Simulation summary

formula & functional & conduction-band offset (top layer minus the bottom layer) [eV] \\
\hline
Mo0.25W0.75S2 on WTeS & r²SCAN+rVV10 with HSE06 band edges & 0.447 \\